DFT results

rVV10 run on BaBi2F12 (P-1), neutral F-site vacancy (site 3 of 6), 30-atom supercell finished: total spin moment m_s of the cell = 1 μB, largest on-site spin moment = 0.245 μB
MACE-MPA-0 (machine-learned potential) run on BaSr2CaSb2O (I4mm) finished: single-crystal elastic constant C44 = 17.95 GPa, highest Gamma-point phonon wavenumber of the calculated cell = 255.9 cm⁻¹, mixing energy relative to BaSr3Sb2O and BaCa3Sb2O in the I4mm structure = 49.06 meV per atom, Poisson's ratio (Voigt–Reuss–Hill average) = 0.240, v_L (polycrystal) = 3.723 km/s, polycrystalline transverse sound velocity = 2.176 km/s